Ge2Si5C5Sn2 [R3m], neutral Ge vacancy (V_Ge) (site 1 of 2), vs. pure elements, 42 atoms/cell by HSE (remark: doubtful: it includes the strain energy of another functional's geometry) -> formation enthalpy -0.10 eV
Nb2CSi [P6_3/mmc], (11-20) surface, slab thickness = 8.0 Å by vdW-DF2 -> near-Fermi-level density of states (DOS, window half-width ≈ 0.2 eV) 0.515 states/eV per atom
Ga2Al4P3As3 [Pm] by HSE06@PBE -> calculated widest gap in the density of states around EF 1.960 eV, calculated E_gap (HOMO-LUMO) 1.960 eV
Sc2SbTe [R-3m], (11-20) surface, slab thickness = 8.2 Å by GGA-PBEsol -> vacuum work function 3.80 eV
ZrSn4S7Se3 [P3m1], neutral Se-on-Sn antisite (site 1 of 4), 45-atom cell by HSE06+D3(BJ) -> calculated widest gap in the density of states around EF 1.269 eV, calculated E_gap (HOMO-LUMO) 1.269 eV
SnGeSi4 [I-4m2] by GGA-PBEsol -> GH 50.09 GPa, VRH-averaged elastic modulus E 123.6 GPa, elastic constant C11 152.0 GPa, elastic constant C12 27.76 GPa, elastic constant C13 52.23 GPa
VNb2Hf2C5 [R-3m], neutral vanadium vacancy (Vac_V), 40-atom host supercell by HSE -> near-Fermi-level density of states (DOS, window half-width ≈ 0.4 eV) 0.209 states/eV per atom
Sn4Rh3 [C2/m] by GGA-PBEsol -> cell volume per atom 19.6 Å3/atom